Ta2Se3S3 in Pm was studied in r2SCAN+rVV10 (remark: doubtful: it includes the strain energy of another functional's geometry), where its mixing energy relative to TaSe₃ and TaS₃ in the P21/m structure equals 10.87 meV per atom.
Ta₄Se₉S₃ in #6 was studied in DFT (LDA) (remark: doubtful: it includes the strain energy of another functional's geometry), where its mixing energy relative to TaSe₃ and TaS₃ in the P21/m structure equals 5.105 meV per atom.
Within DFT (LDA), Ta₄SeS₁₁ in #6 (remark: doubtful: it includes the strain energy of another functional's geometry) is found to have a mixing energy relative to TaSe₃ and TaS₃ in the P21/m structure of -6.486 meV per atom.